Calculated properties

compound, case, method, remark, result
gaseous bis(hexafluoroacetylacetonato)palladium (Pd(hfac)2), "C atom (bonded to 3 F and C; one of 4 alike), isolated molecule", RPBE ΔSCF on r²SCAN+rVV10 geometries, "its lab check passed, but lacked some of these elements", binding energy Eb of the carbon 1s level with respect to the vacuum level on a scale anchored to one measured peak 298.19 eV; EB(C 1s) − EB(C 1s of C bonded to 4 H in gas-phase CH4) 7.35 eV
amorphous Si3N4 slab terminated by NH2 (4.3 nm⁻²) and NH (4.3 nm⁻²), "C atom (in CO2; bonded to 2 O, and to N of the surface) of reacted CO2 (turned into CH2NO2 (with NH2 from the slab, on Si)), coverage 0.86 per nm²", HSE06 ΔSCF on r²SCAN+rVV10 geometries, "its lab check passed, but had no case like this; one small patch, and a learned potential made the glass; the surface is metastable, as it has a lower form; other products may be lower; less sure, as electrons probably drifted into a level that the hole pulls down", "C 1s BE (vs. E_vac of the adsorbate-free surface, one-point calibration to experiment) 294.41 eV"
bare Rh(111) surface, "C atom (in C4H4S; bonded to H and C, and to 2 Rh of the surface) of reacted thiophene (rearranged), coverage 1.01 per nm²", PBEsol ΔSCF on r²SCAN+rVV10 geometries, "its lab check passed, but had no case like this; other products may be lower", "C 1s binding energy (referenced to the Fermi level, calibrated to one measured line) 283.71 eV"
α-cristobalite SiO2(101) with 4.9 single silanols per nm², "C atom (in C13H17Hf; bonded to H, 2 C and Hf; one of 8 alike) of the adsorbed product of the step O-H* + Hf(MeCp)2Me(OMe) → O-Hf(MeCp)2Me* + MeOH, coverage 0.61 per nm²", HSE06 ΔSCF on r²SCAN+rVV10 geometries, "its lab check passed, but had no case like this; the product may have lower forms", "C 1s BE (vs. E_vac of the adsorbate-free surface, one-point calibration to experiment) 290.10 eV"
TiN(111) slab capped by a complete layer of NH in place of the next N plane, "C atom (in C3H9Si; bonded to 3 H and Si; one of 3 alike) of the adsorbed product of the step N-H* + SiMe3(NMe2) → N-SiMe3* + HNMe2, coverage 1.08 per nm²", RPBE ΔSCF on r²SCAN+rVV10 geometries, "its lab check passed, but had no case like this; an idealized termination; the product may have lower forms; the hole is probably overscreened in this small cell", "C 1s binding energy (referenced to the Fermi level, calibrated to one measured line) 284.95 eV"
bare Ir(111) surface, "C atom (bonded to H and 2 C, and to 2 Ir of the surface) of intact adsorbed RuCp2, coverage 0.98 per nm²", r²SCAN ΔSCF on r²SCAN+rVV10 geometries, "its lab check passed, but had no case like this; partly dissociated, with a bond stretched by over 18%; at best metastable, as a reacted form is lower", "C 1s binding energy (referenced to the Fermi level, calibrated to one measured line) 284.41 eV"
"bare, unpassivated (10-10) AlN", "C atom (bonded to H and 2 C; one of 3 alike) of intact adsorbed RuCp2, coverage 1.08 per nm²", r²SCAN ΔSCF on r²SCAN+rVV10 geometries, "its lab check passed, but had no case like this; partly dissociated, with a bond stretched by over 18%", "C 1s BE (vs. E_vac of the adsorbate-free surface, one-point calibration to experiment) 289.63 eV"
bare Co(0001) surface, "C atom (in CH3; bonded to 3 H, and to 3 Co of the surface; one of 2 alike) of reacted InMe3 (split into CH3In (on Co) and 2 × CH3 (on Co)), coverage 1.19 per nm²", RPBE ΔSCF on r²SCAN+rVV10 geometries, "its lab check passed, but had no case like this; other products may be lower", "C 1s binding energy (referenced to the Fermi level, calibrated to one measured line) 283.97 eV"
"bare CoSi2(111), ending in a Si-Co-Si trilayer", "C atom (bonded to 3 H and N; one of 8 alike) of intact adsorbed Sn(NMe2)4, coverage 0.91 per nm²", RPBE ΔSCF on r²SCAN+rVV10 geometries, "its lab check passed, but had no case like this; partly dissociated, with a bond stretched by over 18%; at best metastable, as a reacted form is lower", "C 1s binding energy (referenced to the Fermi level, calibrated to one measured line) 285.34 eV"
bare Pnma-NiSi(010) (shortest cell edge along b), "C atom (bonded to 3 H and Al) of intact adsorbed AlMe3, coverage 0.89 per nm²", r²SCAN ΔSCF on r²SCAN+rVV10 geometries, "its lab check passed, but had no case like this; the thin slab distorts; the surface is metastable, as it has a lower form; at best metastable, as a reacted form is lower", "C 1s binding energy (referenced to the Fermi level, calibrated to one measured line) 283.39 eV"
"Ru(0001), with a quarter layer of O in hcp hollows (2×2)", "C atom (bonded to 3 H and C; 1.6 Å above the adsorbate-free surface's top heavy atom) of intact adsorbed C2H6, coverage 0.99 per nm²", PBEsol ΔSCF on r²SCAN+rVV10 geometries, -, "C 1s binding energy (referenced to the Fermi level, calibrated to one measured line) 284.02 eV"
bare GaN(10-10), "C atom (in C2H6ClSi; bonded to 3 H and Si; one of 2 alike) of reacted SiMe3Cl (split into C2H6ClSi (on Ga and N) and CH3 (on Ga)), coverage 1.01 per nm²", PBEsol ΔSCF on r²SCAN+rVV10 geometries, "its lab check passed, but had no case like this; other products may be lower", "C 1s BE (vs. E_vac of the adsorbate-free surface, one-point calibration to experiment) 289.40 eV"